We ran PBE on Na$_{4}$LiF$_{5}$ (C2/m) and found that its density is 2.66 g/cm³, its energy above the convex hull of competing phases is 30 meV atom⁻¹ and its cohesive energy is 3.90 eV atom⁻¹.

When (CNCl)4(C2Cl6) (P-1) is calculated with r2SCAN+rVV10, the density is 1.92 g/cm³ and the cohesive energy is 3.85 eV atom⁻¹.

When Cs3SbTe4 (P-421c) is calculated with r2SCAN, the density is 4.29 g/cm³.

We ran r2SCAN+rVV10 on TlPrI6 (P2/m) and found that its density is 5.14 g/cm³ and its energy above the convex hull of competing phases is 67 meV atom⁻¹.

We ran r2SCAN+U on MnSc$_{2}$CrO$_{7}$ (C2/m) and found that its density is 4.62 g/cm³ and its energy above the convex hull of competing phases is 39 meV atom⁻¹.

When KCrV$_{3}$O$_{5}$ (Pm) is calculated with r2SCAN+U, the density is 4.89 g/cm³ and the energy above the convex hull of competing phases is 73 meV atom⁻¹.

When Heusler ScPd$_{2}$Al is calculated with r2SCAN, the density is 7.41 g/cm³, the energy above the convex hull of competing phases is -44 meV atom⁻¹, the cohesive energy is 4.92 eV atom⁻¹ and the DOS at the Fermi level is 0.46 per eV per atom.

We ran r2SCAN on Ca$_{6}$Lu$_{3}$Ir (P6$_{3}$/mmc) and found that its density is 4.44 g/cm³, its energy above the convex hull of competing phases is 94 meV atom⁻¹, its cohesive energy is 3.43 eV atom⁻¹ and its DOS at the Fermi level is 0.76 per eV per atom.

When CaTiN$_{2}$ (P2/c) is calculated with r2SCAN, the density is 4.11 g/cm³, the energy above the convex hull of competing phases is 25 meV atom⁻¹ and the cohesive energy is 5.70 eV atom⁻¹.

When technetium tetrachloride (I4/mmm) is calculated with r2SCAN+rVV10, the density is 3.39 g/cm³, the energy above the convex hull of competing phases is 246 meV atom⁻¹, the cohesive energy is 3.17 eV atom⁻¹ and the DOS at the Fermi level is 0.40 per eV per atom. Experimentally, TcCl4 (Pbca) has a density of 3.3 g/cm³.

We ran r2SCAN+rVV10 on Rb$_{2}$AuInI$_{6}$ (C2/m) and found that its density is 5.06 g/cm³, its energy above the convex hull of competing phases is 57 meV atom⁻¹ and its cohesive energy is 2.57 eV atom⁻¹.

When Rh$_{2}$Pt$_{7}$B (R3m) is calculated with PBE, the density is 18.17 g/cm³, the energy above the convex hull of competing phases is -1 meV atom⁻¹, the cohesive energy is 5.73 eV atom⁻¹ and the DOS at the Fermi level is 1.71 per eV per atom.